Simulation summary

According to PBE0-D3(BJ)//ωB97X-D3(BJ), the gas-phase ion-pair formation e⁻ + SnMeCl3 → SnMeCl2⁺ + Cl⁻ + e⁻ (remark: not checked against measurements) has a thermochemical threshold energy at 0 K of 7.99 eV.
According to ωB97M-V/SMD//B3LYP-D4 with no outer waters and a literature proton hydration energy, H⁺ release from aqueous [InF<sub>2</sub>(H<sub>2</sub>O)<sub>4</sub>]⁺ to form dissolved [InF<sub>2</sub>(OH)(H<sub>2</sub>O)<sub>3</sub>] (remark: this method missed its lab check; the method's mean absolute error on like measurements is 4.1 log units; a structure keeps a stray imaginary mode) has a pKa at 25 °C of 2.6 and a standard Gibbs energy of reaction at 25 °C of 14.8 kJ/mol.
At the B2GP-PLYP-D3(BJ)//ωB97X-D3(BJ) level, the gas-phase dissociative ionization e⁻ + HfMe → Hf⁺ + CH3 + 2 e⁻ (remark: not checked against measurements; an atom's spin-orbit lowering may be too small) shows a thermochemical threshold energy at 0 K of 9.43 eV.
At the HSE06 on r2SCAN+rVV10 geometries level, antipolar orthorhombic (Pbca) HfO2 with Gd on 6.25% of the cation sites, Ti on 3.12% of the cation sites and compensating vacancies on 1.56% of the O sites (stress-free, one quasi-random Hf29Gd2TiO63 cell) (remark: not checked against measurements; 4f levels left out) shows a highest filled level relative to the polar Pca21 phase's (aligned at the anions) of -0.14 eV and a lowest empty level relative to the polar Pca21 phase's (aligned at the anions) of 0.42 eV.
According to ωB97M-V//ωB97X-D3(BJ), gaseous TaCl2(NEtMe) (name: dichloro(ethylmethylamido)tantalum) (remark: not checked against measurements; a ground state's spin is unsure; spin-contaminated) has an adiabatic ionization energy of 6.52 eV.
At the r2SCAN with HSE06 band edges level, an iron atom occupying an aluminum lattice site (FeAl) in alpha-AlF<sub>3</sub> (space group R-3c, rhombohedral) (in the growth that favours it most, with chemical potentials relative to the elements of -0.47 eV for Fe and -5.44 eV for Al) (remark: not checked against measurements) shows a formation energy with Fermi level at valence band top (charge +2) of -2.00 eV, a formation energy with Fermi level at valence band top (charge +1) of -1.28 eV, a formation energy with Fermi level at valence band top (charge 0) of 0.31 eV, a formation energy with Fermi level at valence band top (charge -1) of 7.14 eV and a formation energy with Fermi level in mid gap of 0.31 eV.
According to CCSD(T)//ωB97X-D3(BJ), the dissociative attachment process e + TeCl(NH<sub>2</sub>) → Cl + Te(NH<sub>2</sub>)⁻ in the gas phase (remark: not checked against measurements) has a thermochemical threshold energy at 0 K of 1.14 eV.
According to r2SCAN + T-matrix and Boltzmann transport, a calcium atom occupying an aluminum lattice site (CaAl) in AlN (charge -1, no free-carrier scattering, 1e20 defects/cm³, averaged over directions) (remark: this method missed its lab check on dopants that give free carriers) has a lattice thermal conductivity at 300 K (with only the defect's mass change) of 297 W/(m K).
According to ωB97X-D3(BJ), gaseous IrCl2(NH2) (name: amidodichloroiridium) has a zero-point energy of 0.794 eV, a lowest harmonic wavenumber of 109 cm-1 and a highest harmonic wavenumber of 3624 cm-1.
According to ωB97M-V//ωB97X-D3(BJ), the gas-phase protolysis Cu(iPr-amd) + CH3OH → Cu(CH3O) + HiPr-amd (HiPr-amd: N,N'-diisopropylacetamidine, iPr-amd: N,N'-diisopropylacetamidinate) (remark: this method missed its lab check on activation energies; the saddle lies below the separated products) has an activation enthalpy at 298 K (from separated reactants, singlet path) of -93.1 kJ/mol.
According to ωB97M-V without VV10//ωB97X-D3(BJ), gaseous SiMe3 (name: trimethylsilyl radical) (remark: not checked against measurements) has a mean static electronic polarizability of 10.8 Å³.
At the transition-state theory on HSE06-D3(BJ)//r2SCAN+rVV10 level, the etch step (*GeH)(*Si)2SiF + HF(g) + H2O(g) → (*GeH)(*Si)SiF2 + *SiH + H2O(g) (HF breaking the Si-Si back bond, with H2O as the proton's relay) on H/Si<sub>0.5</sub>Ge<sub>0.5</sub>(100)-(2×1) at a coverage of one H on each dimer atom (at the Si that starts bonded to F at 1.62, Si at 2.35, Si at 2.36 and Ge at 2.46 Å, whose 2.36 Å bond breaks, 1.22 nm² cell) (remark: r2SCAN+rVV10 missed its lab check on barriers; one random arrangement of the alloy) shows a log10 of the rate constant of crossing the barrier in s⁻¹ (from the adsorbed state, 25 °C) of -9.3, a log10 of the rate constant of crossing the barrier in s⁻¹ (from the adsorbed state, 250 °C) of -0.7 and a log10 of the rate constant of crossing the barrier in s⁻¹ (from the adsorbed state, 600 °C) of 3.8.
According to DFT-r2SCAN, H<sub>i</sub> migration in Ru (space group P6<sub>3</sub>/mmc, hexagonal) (at the highest saddle for diffusion along [001], H next to 3 Ru) (remark: rough, from a coarse k-mesh) has a relaxation volume of 3.2 Å³.
At the r2SCAN+rVV10 level, the band of the antisymmetric C-H stretch of CH3 bonded to N (the highest in wavenumber of 3 such; one mode per cell) at the reacting site after the step O-H* + Hf(NEtMe)4 → O-Hf(NEtMe)3* + HNEtMe on OH/H-terminated Ge(100)-(2×1) (one of each per dimer, all OH on the same side of the dimer row) (1.3 nm² cell) (remark: the product may have lower forms) shows a mean length of the stretching bonds of 1.092 Å and a Cartesian force constant between the bond's two atoms (along the bond) of 29.9 eV/Å².
At the PBEsol ΔSCF on r2SCAN geometries level, a Zr atom (bonded to 6 O at 2.06 to 2.14 Å; 5.0 Å into the amorphous ZrO2 from the electrode's outer plane) in a stack of amorphous ZrO2 between Pt(111) electrodes (remark: atoms' shifts narrowly missed their lab check; one small model of the interface; the shift's zero is unsure by a few tenths of an eV) shows a core-level Zr 3d binding-energy shift (relative to the mean line 3 to 5.5 Å from the metal in the amorphous ZrO2) of -0.22 eV, an initial-state part of the Zr 3d shift (relative to the mean line 3 to 5.5 Å from the metal in the amorphous ZrO2) of -0.27 eV and a final-state (screening) part of the Zr 3d shift (relative to the mean line 3 to 5.5 Å from the metal in the amorphous ZrO2) of 0.05 eV.
According to r2SCAN+rVV10, the reaction B-O + H2O → B-OH + H-O of one molecule with one B-O bond in amorphous Si<sub>30</sub>B<sub>8</sub>O<sub>72</sub> (borosilicate glass, 4 B : 15 Si) (at one 1.37 Å bond picked for a low product, with the attacked B bonded to 3 O, and the leaving O to 2 B at an angle of 130° to the bond, before the molecule comes) (remark: the glass is a bond-switching model) has a Bader charge of the attacked B of 2.44 e and a Bader charge of the leaving O of -1.63 e.
At the DFT-r2SCAN level, an N vacancy near the interface of Si3N4 on Si(001) (0.3 Å into the amorphous Si3N4 from interface 1, at a site bonded to 3 Si) (remark: one site in one model; shallow levels aren't counted; the carrier is trapped on other atoms nearby; the defect moves or rebonds away from this site) shows a stable charge with the Fermi level at the VBM of Si of 0.00 e and a stable charge with the Fermi level at the CBM of Si of -1 e.
At the ωB97X-D3(BJ) level, gaseous Hf(OMe)3(SMe)⁺ (doublet, cation of: (methanethiolato)trimethoxohafnium) shows a Hf-O distance (center to ligand) of 1.899 Å, a Hf-S distance of 2.639 Å, a smallest O-Hf-O angle of 115 degrees, a largest O-Hf-O angle of 117 degrees, a smallest O-Hf-S angle of 100 degrees and a largest O-Hf-S angle of 106 degrees.
According to HSE06 on r2SCAN geometries, an O atom (bonded to 2 In and 1 Ga; 3.90 Å from the defect) at an O vacancy (charge +2; the missing O was bonded to 1 In and 2 Ga; nearest metals Ga at 1.7 Å, Ga at 1.8 Å, In at 2.1 Å, Ga at 3.0 Å and Ga at 3.2 Å) in amorphous In-Ga mixed oxide with a molar In-to-Ga ratio of 1:1 (remark: such values missed their lab check; a learned potential made the glass) has a quadrupole coupling C_Q of ¹⁷O of 5.16 MHz.
At the DFT-r2SCAN level, one N atom captured by the Pd monovacancy in Pd<sub>2</sub>Si (space group P-62m, hexagonal) (the lowest of the inequivalent Pd sites, N next to 2 Si) shows a vibrational energy ħω of N in the fixed host (lowest of three modes) of 31 meV, a vibrational energy ħω of N in the fixed host (middle of three modes) of 40 meV and a vibrational energy ħω of N in the fixed host (highest of three modes) of 93 meV.
According to scalar-relativistic LDA, an isolated pair of neutral Ni atoms (lowest electronic state found, relative to the separate atoms) (remark: not checked against measurements) has an interaction energy (0.25 Å apart) of 8283.9 eV, an interaction energy (0.3 Å apart) of 5354.1 eV, an interaction energy (0.35 Å apart) of 3656.0 eV, an interaction energy (0.4 Å apart) of 2515.4 eV, an interaction energy (0.45 Å apart) of 1715.1 eV and an interaction energy (0.5 Å apart) of 1194.9 eV.
According to RPBE//rev-vdW-DF2, O adatom on Mo(110) precovered with 9.1 O atoms per nm² (1.75 nm² cell) (remark: the same calculation in rev-vdW-DF2 missed its lab check on clean surfaces; the clean surface's cell may differ in width) has a change in adsorption energy from the clean surface (positive if weaker) of 0.54 eV.
According to a collision-limit estimate on CCSD(T)//PBE0-D3(BJ), the gas-phase reaction Mo(NtBu)2F2 → Mo(NtBu)2F + F (remark: not checked against measurements) has a log10 of an upper bound on the high-pressure rate constant in s⁻¹ (200 °C) of -39.3, a log10 of an upper bound on the high-pressure rate constant in s⁻¹ (300 °C) of -29.3 and a log10 of an upper bound on the high-pressure rate constant in s⁻¹ (400 °C) of -22.3.
According to transition-state theory on r2SCAN+rVV10, the reaction MoO2Cl2 → MoOCl2* + O* at a full inhibitor layer of pyridine (bound by pyridine → C5H4N* + ½ H2; 4.7 per nm²), less one molecule per cell, on bare W(110) slab (1.48 nm² cell, gas at 10 Pa) (remark: not checked against measurements; from a constrained structure, not a true saddle; the inhibitors move aside, over an unknown barrier; the rate leaves out the wait in a deeper state, so may be far too fast; the top may be a constrained point on the way into the layer; with estimated vibrations) has a log10 of the net rate per site in s⁻¹, ignoring competing reactions (250 °C) of -0.2, a log10 of the net rate per site in s⁻¹, ignoring competing reactions (400 °C) of 2.8 and a log10 of the net rate per site in s⁻¹, ignoring competing reactions (550 °C) of 4.0.